Simulation summary

r2SCAN+rVV10 gives a VMg₂N₃(100) slab in Cmc2₁, no. 36 a surface energy of 1.53 J/m².
DFT (r2SCAN) gives a half-Heusler PbAuHo(100) slab (differently terminated) a surface energy of 1.26 J/m².
DFT (r2SCAN) predicts that a SnZnMgO₄(110) slab in Imma, no. 74 has a surface energy of 1.27 J/m².
DFT (r2SCAN) predicts that the (110) surface of Li2Al2Se3S in C2 has a surface energy of 0.56 J/m².
r2SCAN+rVV10 gives the (111) surface of fcc Ca in Fm-3m a surface energy of 0.57 J/m².
DFT (r2SCAN) predicts that the (111) surface of Ni3Al15Ge4 in Im-3m (no spin) has a surface energy of 1.21 J/m².
DFT (r2SCAN) gives a Ga₂BaSiSe₆(110) slab in P1, no. 1 a surface energy of 0.39 J/m².
DFT (r2SCAN) predicts that an Au₃Ca₅(112) slab in I4/mcm, no. 140 has a surface energy of 0.65 J/m².